* h-BN (P63/mmc), Mg on B's site, at the measured lattice, charge 0, spin 1/2, about C1 symmetry, nucleus: Mg with 4 N at 1.90 to 2.17 Å, part of the defect, 1.99 Å from the atom with the most spin: HSE06 (remark: the isotropic part lacks core polarization) ²⁵Mg HFC principal component A<sub>ii</sub> (smallest in magnitude) 6.93 MHz, ²⁵Mg principal hyperfine coupling constant of intermediate magnitude 9.24 MHz, ²⁵Mg HFC principal component A<sub>ii</sub> (largest in magnitude) 9.81 MHz
* magnesia (Fm-3m), Sc-F pair (Sc<sub>Mg</sub>–F<sub>O</sub>), charge 0, spin 1, about Cs symmetry, nucleus: Mg with 5 O at 2.03 to 2.14 Å, 2.93 Å from the atom with the most spin, mean of 2 alike: HSE06 (remark: the ground state is unsure; the isotropic part lacks core polarization) ²⁵Mg HFC principal component A<sub>ii</sub> (smallest in magnitude) -32.3 MHz, ²⁵Mg principal hyperfine coupling constant of intermediate magnitude -32.5 MHz, ²⁵Mg HFC principal component A<sub>ii</sub> (largest in magnitude) -36.9 MHz
* ZB indium(III) phosphide, vacancy-Mg pair (V<sub>P</sub>–Mg<sub>In</sub>), charge +1, spin 1/2, about C3v symmetry, nucleus: Mg with 3 P at 2.46 Å, part of the defect, 4.65 Å from the atom with the most spin: HSE06 (remark: this charge is never the stable one; the isotropic part lacks core polarization) ²⁵Mg HFC principal component A<sub>ii</sub> (smallest in magnitude) 0.44 MHz, ²⁵Mg principal hyperfine coupling constant of intermediate magnitude 0.44 MHz, ²⁵Mg HFC principal component A<sub>ii</sub> (largest in magnitude) -0.45 MHz
* 4H-carborundum (P6<sub>3</sub>mc), O-Mg pair (O<sub>i</sub>–Mg<sub>Si</sub>), 4H polytype, charge -1, spin 1/2, on the quasi-cubic site of Si, about Cs symmetry, nucleus: Mg with 1 O at 1.94 Å and 4 C at 2.05 to 2.34 Å, part of the defect, 2.34 Å from the atom with the most spin: HSE06 (remark: the isotropic part lacks core polarization) ²⁵Mg HFC principal component A<sub>ii</sub> (smallest in magnitude) 2.03 MHz, ²⁵Mg principal hyperfine coupling constant of intermediate magnitude 3.04 MHz, ²⁵Mg HFC principal component A<sub>ii</sub> (largest in magnitude) 3.08 MHz